Simulation summary

wurtzite CoO(0001) with 5.7 bridging OH per nm² (a model of native cobalt oxide), reaction O-[C6H11]* + MoCl5 → O-MoCl4* + [C6H11]Cl* at a full inhibitor layer of 3-hexyne (bound by hexyne + H* → C6H11*; 2.8 per nm²), surface cell area 1.40 nm² | r2SCAN+rVV10 (remark: an unconfirmed saddle; other bonds change too) | reacting C-Cl distance at the transition state 1.83 Å | reacting Mo-O distance at the transition state 1.77 Å | reacting C-O distance at the transition state 2.00 Å | reacting Mo-Cl distance at the transition state 2.64 Å